First-principles data

| Compound | Symmetry | Case | Functional | Remark | Result |
|---|---|---|---|---|---|
| HF-induced Ti–O bond scission in TiF₃-OSi(OH)₃ (a cluster representing titanium silicate) in water | - | 3 additional explicit H₂O, etchant at 1 mol L⁻¹, path starting with binding of the new group at the metal center | ωB97M-V/C-PCM//B3LYP-D4 | this method missed its lab check; in ωB97M-V/SMD it lies below a neighboring minimum, so is no barrier from that side; includes the metal's uptake of water; the metal may hold too few waters; forms with a further bridge, which can be much lower, were left out | Gibbs free energy of the second transition state (H transfer) relative to the separated reactants at 25 °C -48.1 kJ/mol |
| monoclinic ZrO2 | P21/c | Te on O's site, charge +1, spin 1/2, on the O site with 3 Zr at a mean 2.09 Å, about C1 symmetry, nucleus: O with 4 Zr at 2.18 to 2.30 Å and 1 O at 2.51 Å, 2.88 Å from the atom with the most spin | r²SCAN on HSE06 geometries | this charge is never the stable one; in a test radical the isotropic part was over 25% off the all-electron value | ¹⁷O Fermi contact term -30.1 MHz; ¹⁷O anisotropic HFCC A_aniso (A∥ = A_iso + 2A_aniso) -7.23 MHz |
| amorphous In-Ga-Zn-O (In:Ga:Zn = 1:4:1) | - | O atom (bonded to 3 Ga; 2.95 Å from the defect) at an O vacancy with one H 2.6 Å away (charge -1; as H on metal; the missing O was bonded to 1 In and 2 Ga; the metals nearest to the vacant site are Ga at 1.4 Å, In at 1.9 Å, Ga at 2.1 Å, Zn at 3.1 Å and Ga at 3.4 Å) | DFT (r2SCAN) | such values missed their lab check; a learned potential made the glass; metals trap two of the electrons, and in HSE06 such forms are almost never as stable as charge +1 | nuclear quadrupole coupling constant C_Q of ¹⁷O 6.15 MHz; EFG tensor asymmetry 0.28 |
| CH3 adsorbed on Si-terminated MnP-type RhSi(011) (axes b < a < c) precovered with 4.4 PF3 per nm² | - | cell cross-section 1.58 nm^2 | RPBE//rev-vdW-DF2 | the same calculation in rev-vdW-DF2 missed its lab check on clean surfaces | adsorption energy, with more negative values meaning stronger binding -1.64 eV; E_ads − E_ads(clean surface), positive if weaker 0.61 eV |
| MeCpH adsorbed on Si-terminated HfSi(210) (axes b < c < a) | - | MeCpH: 1-methylcyclopentadiene | r²SCAN+rVV10//rev-vdW-DF2 | the same calculation in rev-vdW-DF2 missed its lab check | adsorption energy, with more negative values meaning stronger binding -1.33 eV; reaction energy of formation from gaseous CH₄ and gaseous H₂ 5.98 eV |
| pristine β-Si₃N₄(101̄0) | - | surface N atom (bonded to 3 Si; 2.0 Å below the adsorbate-free surface's top heavy atom; one of 2 alike) beside intact adsorbed CO, areal coverage of 0.76 per square nanometer | HSE06 ΔSCF on r²SCAN+rVV10 geometries | its lab check passed, but had no case like this; a bond of the surface opens | N 1s BE (vs. E_vac of the adsorbate-free surface, one-point calibration to experiment) 403.42 eV; N 1s binding energy shift relative to the substrate peak -0.17 eV |
| interstitial H at the interface between SiO₂ and Si₀.₅Ge₀.₅(001) strained to the Si lattice | - | depth of 0.4 Å in amorphous SiO₂ from interface 2, 1 Si neighbor(s) in charge state +1, 1 Si neighbor(s) in charge state -1 | TASK | one site in one model; includes a wider rearrangement of the stack; its rebonding leaves an atom further out short of a bond; its depth differs with its charge; the same calculation in HSE06 missed its lab check | Hubbard U of the defect level, U_eff, with q = 0 as the middle charge state 0.28 eV |
| O vacancy near the SiO₂/polar-Al₀.₂₅Ga₀.₇₅N interfaces | - | 4.4 Å on the a-SiO₂ side of interface 1, Al₀.₂₅Ga₀.₇₅N(0001) metal face, site bonded to 2 Si atoms | TASK | one site in one model; shallow levels aren't counted; includes a wider rearrangement of the stack | lowest-energy charge state with the Fermi level at the Al₀.₂₅Ga₀.₇₅N valence band edge 2 e; lowest-energy charge state with the Fermi level at the Al₀.₂₅Ga₀.₇₅N CBM 0.00 e |
| an extra Zr atom in hydrogenated amorphous silicon nitride (SiN:H) with 20% H | - | charge +3, Fermi level at mid-gap, mean over cells' lowest sites | DD-PBE0 on r²SCAN geometries | not checked against measurements; the glass is a bond-switching model | solution energy relative to a free Zr atom -3.97 eV |
| Nb in place of one Al atom 2.1 Å below the Al/Co-terminated CoAl(110) surface | - | - | rev-vdW-DF2 | this method missed its lab check on pure metals | substitution energy E_sub (Nb on the Al site, elemental solid reference states) 0.46 eV; impurity segregation energy, E(this site) − E(same site type 4.1 Å deep) -0.43 eV |
| Ru(Me-amd)2(CO)2 adsorbed on Ru(10-15) precovered with 5.9 CH3 per nm² | - | 1.69 nm² cell, Me-amd: N,N'-dimethylacetamidinate | rev-vdW-DF2 | the layer rearranges into a higher form than its reference, and a lower one may exist; the search may have missed a lower arrangement of the layer | intra-adsorbate C–C bond length 1.51 Å; maximum Ru-C bond length within the adsorbate 1.97 Å; maximum C-O bond length within the adsorbate 1.25 Å |
| H-precovered AlN(0001), reaction site excepted | - | reaction AlCH3(g) + NH2* → NH(AlH(CH3))* (insertion in a surface bond) at a surface Al atom, H on 3 of every 4 surface atoms, including a neighbouring Al, 1.00 nm² slab cell | r²SCAN+rVV10 | not checked against measurements; the path was followed in a higher electronic state; the surface has already gained unpaired spins; the surface rearranged as it relaxed | E_ads before reaction (negative = bound) -2.45 eV |